| crystal | system | method | remark | result |
|---|---|---|---|---|
| bare InP(110) | band of the symmetric Si-C stretch of CH3 bonded to Si (one mode per cell) at the reacting site after the step SiMe3(NMe2) → SiMe3* + NMe2*, 1.5 nm² cell | rev-vdW-DF2 | not checked against measurements; the product may have lower forms | integrated IR absorption intensity per cell, polarised along the surface normal 4.0 km/mol |
| the reaction SiHI2* → SiHI* + I* on Ru/Si-terminated CsCl-type RuSi(110) precovered with 14.4 Si per nm² | 0.97 nm² cell | r²SCAN+rVV10//rev-vdW-DF2 | the same calculation in rev-vdW-DF2 missed its lab check on clean surfaces' barriers; the surface itself rearranges | Ea of the reverse step, with the products adsorbed apart as the reference 0.58 eV |
| C on O's site near the interface of amorphous SiO2 on amorphous InGaZnO4 | 5.4 Å into the amorphous InGaZnO4 from interface 1 | HISS | one site in one model; one charge is only metastable; the glass itself may hold the carrier; includes a wider rearrangement of the stack; an unsure charge correction; its depth differs with its charge; the same calculation in HSE06 missed its lab check | +4/+3 trap level above the valence band edge of amorphous InGaZnO4 4.34 eV |
| a-InGaZnO4 (cooling rate 3 K/ps) | Zn atom (bonded to 4 O; 2.66 Å from the defect) at an O vacancy (charge +2; the missing O was bonded to 1 In, 1 Ga and 1 Zn; nearest metals In at 2.1 Å, Ga at 2.4 Å, Zn at 2.7 Å, Ga at 3.6 Å and Ga at 3.7 Å) | r2SCAN meta-GGA | not checked against measurements; a learned potential made the glass; includes a lasting rearrangement of the glass; without the cell's charged background, about 0.2 eV higher per unit of positive charge; with the core hole its sign may differ | Zn 1s binding energy shift without final-state effects, relative to the Zn average in the defect-free film 0.28 eV; initial-state Zn 1s core-level shift (CLS) from the same atom's binding energy in the pristine structure 0.54 eV |
| polar o-phase (Pca21) Hf0.5Zr0.5O2 (111) layer between two grounded Rh (111) contacts | 6 cation planes thick, ordered alloy, fcc Rh strained to fit the film, abrupt single-domain model, polarization counted from cubic fluorite, with 1/2 O removed and 1/2 N added for each outermost cation at its top interface, polarized away from the top interface | r²SCAN+rVV10 | not checked against measurements | top-interface n-type SBH change from its stoichiometric value -0.20 eV |
| amorphous 2:1:2 indium-gallium-zinc oxide | H atom (of a hydroxyl; nearest O at 0.970 and 2.47 Å; its O has In at 2.12 Å (which has 6 O), In at 2.17 Å (5 O)) at interstitial H (charge -1; as a hydroxyl; nearest metals In at 2.6 Å, In at 2.6 Å, Zn at 2.8 Å, In at 2.9 Å and Zn at 3.1 Å) | LAK on r²SCAN geometries | such values missed their lab check, which had only other elements; a learned potential made the glass; it may ionize in a larger cell; metals trap two of the electrons, and in HSE06 such forms are almost never as stable as charge +1 | ²H QCC (C_Q) 0.289 MHz; EFG asymmetry parameter η 0.05 |
| glassy Ta2O5 | one triplet O2 molecule, at one cell's bottleneck, centred 2.19 Å from the nearest atom of the undisturbed glass, closest contact O to O 2.29 Å | rev-vdW-DF2 on r²SCAN+rVV10 geometries | not checked against measurements; a learned potential made the glass; bonds of the glass change; the search can miss sites where the gas takes an electron or reacts; the gas only turns or shifts at the saddle; the top is approximate, as no saddle converged | bottleneck energy of the easiest permeation path through the glass, relative to the permeant in vacuum 2.15 eV; energy barrier for diffusion along the easiest path through the glass (highest point minus lowest-energy site) 1.97 eV |
| non-crystalline Al2O3 carrying 7.2 fluorine atoms per nm² of surface | C atom (bonded to 2 H, C and Ga, and to Al of the surface) of intact adsorbed GaEt3, coverage 0.90 per nm² | PBEsol ΔSCF on r²SCAN+rVV10 geometries | not checked against measurements; one small patch, and a learned potential made the glass; the surface is metastable, as it has a lower form; a bond of the surface opens | C 1s binding energy shift referenced to C bonded to 2 H, C and Ga in gaseous triethylgallium 1.09 eV |
| the reaction Ru(hfac)2(CO)2* + O* → Ru(hfac)(CO)2* + CF3C(O)2CHC(CF3)O* on Ru(0001) precovered with 5.0 O per nm² | 1.59 nm² cell, hfac: hexafluoroacetylacetonate | harmonic transition-state theory on rev-vdW-DF2 | this method missed its lab check on clean surfaces' barriers; only an estimate, as no saddle converged; may be too fast, as any rise to the separated fragments isn't counted | log10 of the forward rate constant in s⁻¹ at 200 °C, per site at unit coverages -10.8; log10 of the forward rate constant in s⁻¹ at 300 °C, per site at unit coverages -6.5; log10 of the forward rate constant in s⁻¹ at 400 °C, per site at unit coverages -3.5 |
| In-Zn-O in the amorphous phase (In:Zn at. ratio 5:1) | O atom (bonded to 3 In and 1 Zn at 2.04 to 2.49 Å), defect-free, quenched sample 7 | r²SCAN with semicore states | such values missed their lab check; a learned potential made the glass | ¹⁷O quadrupolar coupling constant C_Q 3.17 MHz |
| hydroxylated monoclinic ZrO2(001), with 7.5 bridging OH per nm² | reaction O-Ti(OiPr)3* + H2O → O-Ti(OH)(OiPr)2* + iPrOH (co-reactant's ligand exchange; following O-H* + Ti(OiPr)4 → O-Ti(OiPr)3* + iPrOH; the grafted Ti is bonded to two O and one OH of the surface), 1.07 nm² cell | r²SCAN+rVV10 | charges from the smooth valence density | QTAIM charge on the reacting Ti atom at the transition state 2.33 e; QTAIM charge on the reacting H atom at the transition state 0.67 e |
| Si0.5Ge0.5(100)-(2×1) fully H-terminated on the dimers, with 6.5 Cl per nm² on former H sites | recoil ejection of GeCl from the surface, kick along the outward normal to the group GeCl as a whole, which has 3 Ge-Si bonds to the surface and whose Ge lies 2.09 Å below the highest atom, 1.22 nm² cell at 0 K, one trajectory after a recoil of 7.902 eV | r²SCAN molecular dynamics | - | net spin moment inside the atomic spheres of the GeCl at 163.43 fs 0.00 μB; net spin moment inside the atomic spheres of the GeCl at 211.13 fs 0.21 μB |
| GaN (space group P63mc) doped with 2.7×10²¹ cm⁻³ Ca (6.25% of the Ga sublattice) | periodic array of neutral dopants, at the undoped r2SCAN lattice, no spin-orbit coupling | TASK on r²SCAN geometries | not checked against measurements; the valence band edge is ill-defined | dopant-induced shift ΔE of the lowest-lying sublevel of the minority-spin valence-band edge -0.098 eV; VBM spectral weight in the lowest of its split levels (minority spin) 63 %; shift of the second-lowest minority-spin VBM-derived level upon doping 0.361 eV; share of the valence-band-edge spectral weight in its second-lowest split component (minority spin) 30 % |
| GaN (gallium nitride) | lithium–fluorine complex (Li_Ga–F_N), charge 0, Cs symmetry, atom: the defect's Li, with 3 N and 1 F as neighbours | r2SCAN meta-GGA | - | Einstein frequency along the stiffest axis (all other atoms fixed) 531 cm-1; ν̃_E (intermediate-stiffness axis, all other atoms fixed) 514 cm-1; Einstein wavenumber along the softest principal axis (all other atoms fixed) 350 cm-1 |
| a-HfO2 slab with a surface OH concentration of 6.7 per nm² | reaction O-Zr(C5H5)(NMe2)2* + H2O → O-Zr(C5H5)(NMe2)(OH)* + HNMe2 (co-reactant's ligand exchange; following O-H* + ZrCp(NMe2)3 → O-Zr(C5H5)(NMe2)2* + HNMe2; the grafted Zr is bonded to one O and one OH of the surface), 1.19 nm² cell | transition-state theory on HSE06-D3(BJ)//r²SCAN+rVV10 | r2SCAN+rVV10 missed its lab check on barriers; one patch of a glass that a learned potential made | log10 of the reaction rate per free site (s⁻¹) from the gas phase at 1 Torr and 100 °C 4.1; log10 of the reaction rate per free site (s⁻¹) from the gas phase at 1 Torr and 200 °C 3.5; log10 of the reaction rate per free site (s⁻¹) from the gas phase at 1 Torr and 300 °C 3.2; log10 of the reaction rate per free site (s⁻¹) from the gas phase at 1 Torr and 400 °C 2.9; log10 surface reaction rate constant (s⁻¹, from the adsorbed state, 100 °C) 4.6; log10 surface reaction rate constant (s⁻¹, from the adsorbed state, 200 °C) 6.1 |
| AlF adsorbed on the Rh (100) facet | - | optB88-vdW//rev-vdW-DF2 | the same calculation in rev-vdW-DF2 missed its lab check on binding energies | G_ads (harmonic), 10 Pa, 200 °C -2.36 eV; G_ads (harmonic), 10 Pa, 300 °C -2.13 eV; G_ads (harmonic), 10 Pa, 400 °C -1.90 eV |